Formula, System, Functional, Remark, Result
proton bound to O at the 180° domain wall on (11-20) in R3c LiNbO3, "Y-wall geometry, charge state +1, defect at (0.25, 0.625, 0.875) in the paraelectric parent's rhombohedral setting, one defect per 82 Å² of wall area", r²SCAN on r²SCAN+rVV10 geometries, "not checked against measurements; the defect changes its form as the wall passes; uncorrected for its images' field, which can attract the wall", binding energy to the wall (positive if they attract) 0.052 eV; size of its energy difference between the two domains 0.016 eV
interstitial N at the coincidence interface of B20 CoSi(001) with Ru(0001), "areal solute density 1/0.96 nm⁻², commensurate 5:15 surface cells, θ = 11.6°, ε(Ru) = 2.5%, -1.4%", DFT (PBEsol), "not checked against measurements; an idealized interface, with no sites tried inside the Ru; the interface was relaxed in a higher electronic state", segregation energy from an interstitial site in bulk CoSi (negative if bound) (most stable site) -2.33 eV